Computed values

LaIrGe2Sn in I4mm by rev-vdW-DF2 → elastic constant C33 140.4 GPa, elastic constant C44 22.53 GPa, Poisson's ratio (Hill average) 0.340, longitudinal speed of sound in a polycrystal 3.931 km/s, transverse speed of sound in a polycrystal 1.935 km/s, elastic Debye temperature 228.9 K
InAlB2N4 in I-42m by DFT-PBEsol → elastic constant C33 454.1 GPa, elastic constant C44 156.9 GPa, Poisson's ratio (Hill average) 0.254, Vickers hardness (empirical estimate) 21.33 GPa, longitudinal speed of sound in a polycrystal 9.185 km/s, transverse speed of sound in a polycrystal 5.272 km/s
Ca2CdSe2F2 in P-4m2 by DFT (LDA) → elastic constant C33 106.4 GPa, elastic constant C44 30.61 GPa, Poisson's ratio (Hill average) 0.301, longitudinal speed of sound in a polycrystal 4.788 km/s, transverse speed of sound in a polycrystal 2.555 km/s, elastic Debye temperature 319.7 K
Zr2Ge in P4/nmm by DFT-PBEsol → elastic constant C33 280.1 GPa, elastic constant C44 70.36 GPa, Drude plasma energy (mean over directions) 3.776 eV, Drude plasma energy (in the basal plane) 3.885 eV, Drude plasma energy (along c) 3.546 eV, resistivity times mean free path, ρλ (mean over directions) 16.64 10⁻¹⁶ Ω m²
YTi2N3 in I4/mmm by DFT-PBEsol → elastic constant C33 457.1 GPa, elastic constant C44 145.9 GPa, Poisson's ratio (Hill average) 0.219, longitudinal speed of sound in a polycrystal 8.705 km/s, transverse speed of sound in a polycrystal 5.224 km/s, elastic Debye temperature 773.3 K
GaAl2PSb2 in P3m1 by DFT (LDA) → elastic constant C33 129.2 GPa, elastic constant C44 32.75 GPa, Poisson's ratio (Hill average) 0.257, Vickers hardness (empirical estimate) 5.609 GPa, longitudinal speed of sound in a polycrystal 5.099 km/s, transverse speed of sound in a polycrystal 2.917 km/s
ordered Zr0.5Ti1.5NS in P3m1 by DFT-PBEsol → elastic constant C33 351.8 GPa, elastic constant C44 152.0 GPa, Poisson's ratio (Hill average) 0.237, longitudinal speed of sound in a polycrystal 8.166 km/s, transverse speed of sound in a polycrystal 4.794 km/s, elastic Debye temperature 682.2 K
Zr5Zn in P-62m by DFT-PBEsol → elastic constant C33 171.2 GPa, elastic constant C44 38.32 GPa, Drude plasma energy (mean over directions) 1.566 eV, Drude plasma energy (in the basal plane) 1.517 eV, Drude plasma energy (along c) 1.660 eV, resistivity times mean free path, ρλ (mean over directions) 40.17 10⁻¹⁶ Ω m²
KRb2CuO2 in I4/mmm by DFT-PBEsol → elastic constant C33 98.88 GPa, elastic constant C44 4.94 GPa, Poisson's ratio (Hill average) 0.336, longitudinal speed of sound in a polycrystal 3.587 km/s, transverse speed of sound in a polycrystal 1.783 km/s, elastic Debye temperature 208.7 K
Li2RbPSe4 in I-42m by DFT-PBEsol → elastic constant C33 32.24 GPa, elastic constant C44 10.36 GPa, highest zone-centre vibration of the computed cell 418.4 cm⁻¹, Poisson's ratio (Hill average) 0.293, longitudinal speed of sound in a polycrystal 3.398 km/s, transverse speed of sound in a polycrystal 1.840 km/s
Sc3Ru2Cu in P4/mmm by DFT-PBEsol → elastic constant C33 183.3 GPa, elastic constant C44 51.49 GPa, Drude plasma energy (mean over directions) 4.905 eV, Drude plasma energy (in the basal plane) 4.572 eV, Drude plasma energy (along c) 5.511 eV, resistivity times mean free path, ρλ (mean over directions) 11.53 10⁻¹⁶ Ω m²
RbLiTeCl6 in P312 by HISS → elastic constant C33 15.95 GPa, elastic constant C44 6.07 GPa, Poisson's ratio (Hill average) 0.305, longitudinal speed of sound in a polycrystal 2.854 km/s, transverse speed of sound in a polycrystal 1.511 km/s, elastic Debye temperature 159.7 K
ordered Hf2In0.5Al0.5 in P-6m2 by DFT-PBEsol → elastic constant C33 223.6 GPa, elastic constant C44 56.47 GPa, Drude plasma energy (mean over directions) 3.840 eV, Drude plasma energy (in the basal plane) 3.347 eV, Drude plasma energy (along c) 4.671 eV, resistivity times mean free path, ρλ (mean over directions) 11.93 10⁻¹⁶ Ω m²
LiLa2AuO2Se2 in P-4m2 by vdW-DF-C09 → elastic constant C33 83.59 GPa, elastic constant C44 19.29 GPa, Poisson's ratio (Hill average) 0.326, longitudinal speed of sound in a polycrystal 3.946 km/s, transverse speed of sound in a polycrystal 2.005 km/s, elastic Debye temperature 250.8 K
ScRu3B2 in P6/mmm by DFT-HSE06 → elastic constant C33 474.4 GPa, elastic constant C44 131.5 GPa, Poisson's ratio (Hill average) 0.322, longitudinal speed of sound in a polycrystal 6.916 km/s, transverse speed of sound in a polycrystal 3.541 km/s, elastic Debye temperature 510.5 K
Ir2AuZn3 in P4/mmm by DFT-PBEsol → elastic constant C33 277.8 GPa, elastic constant C44 93.86 GPa, Drude plasma energy (mean over directions) 5.527 eV, Drude plasma energy (in the basal plane) 5.897 eV, Drude plasma energy (along c) 4.698 eV, resistivity times mean free path, ρλ (mean over directions) 13.28 10⁻¹⁶ Ω m²
NaBe4Sb3 in R-3m by DFT-PBEsol → elastic constant C33 70.15 GPa, elastic constant C44 10.85 GPa, Poisson's ratio (Hill average) 0.346, longitudinal speed of sound in a polycrystal 3.876 km/s, transverse speed of sound in a polycrystal 1.883 km/s, elastic Debye temperature 232.6 K
WVC2 in P31m by DFT-PBEsol → elastic constant C33 622.3 GPa, elastic constant C44 123.8 GPa, Poisson's ratio (Hill average) 0.306, longitudinal speed of sound in a polycrystal 6.777 km/s, transverse speed of sound in a polycrystal 3.585 km/s, elastic Debye temperature 548.2 K
Sc2HfIr2 in P-3m1 by DFT-HSE06 → elastic constant C33 172.8 GPa, elastic constant C44 72.10 GPa, Poisson's ratio (Hill average) 0.327, longitudinal speed of sound in a polycrystal 4.453 km/s, transverse speed of sound in a polycrystal 2.256 km/s, elastic Debye temperature 278.8 K
SrZrSb in I4/mmm by DFT-PBEsol → elastic constant C33 67.05 GPa, elastic constant C44 32.26 GPa, Poisson's ratio (Hill average) 0.247, longitudinal speed of sound in a polycrystal 3.826 km/s, transverse speed of sound in a polycrystal 2.219 km/s, elastic Debye temperature 240.3 K
ordered In0.6Al0.4P0.4As0.6 in R3m by B3LYP → elastic constant C33 128.0 GPa, elastic constant C44 32.06 GPa, Poisson's ratio (Hill average) 0.250, Vickers hardness (empirical estimate) 5.521 GPa, longitudinal speed of sound in a polycrystal 5.011 km/s, transverse speed of sound in a polycrystal 2.894 km/s
Cs2ZrCl6 in P-3m1 by DFT-PBEsol → elastic constant C33 19.74 GPa, elastic constant C44 4.14 GPa, Poisson's ratio (Hill average) 0.284, longitudinal speed of sound in a polycrystal 2.507 km/s, transverse speed of sound in a polycrystal 1.378 km/s, elastic Debye temperature 146.9 K
CsCaSbCl6 in P312 by DFT-PBEsol → elastic constant C33 12.45 GPa, elastic constant C44 5.62 GPa, Poisson's ratio (Hill average) 0.348, longitudinal speed of sound in a polycrystal 2.679 km/s, transverse speed of sound in a polycrystal 1.292 km/s, elastic Debye temperature 131.2 K
RbKMgH4 in I4mm by DFT-PBEsol → elastic constant C33 37.26 GPa, elastic constant C44 12.11 GPa, Poisson's ratio (Hill average) 0.205, longitudinal speed of sound in a polycrystal 4.434 km/s, transverse speed of sound in a polycrystal 2.701 km/s, elastic Debye temperature 351.5 K